| Formula | Symmetry | Functional | Result |
|---|---|---|---|
| potassium nickel(IV) periodate | No. 149 | r2SCAN | mean Bader basin volume V_Bader of K 20.5 Å3; mean Bader basin volume V_Bader of Ni 6.7 Å3; mean Bader basin volume V_Bader of I 8.7 Å3; mean Bader basin volume V_Bader of O 14.7 Å3 |
| RbNi4P3O12 | No. 58 | r2SCAN+U | electron effective mass mn* (density of states) 9.2 m₀; NC (300 K) 7e+20 per cm³; ΔE to next CB (same spin) 0.00 eV; energy of the opposite-spin conduction band minimum above the CBM 0.21 eV; hole effective mass 2.6 m₀; valence band DOS mass 3.3 m₀ |
| WScO4 | No. 65 | r2SCAN+U | asymptotic Curie temperature 53 K |
| Ti2I3Br | No. 31 | r2SCAN+U+rVV10 shifted to the HSE06 gap | long-wavelength index of refraction 2.11; high-frequency relative permittivity 4.44; index of refraction at 589 nm 2.20; optical birefringence (λ → ∞) 0.096; birefringence at 589 nm 0.156; direct-transition absorption onset at α = 1 × 10⁴ cm⁻¹ 2.67 eV |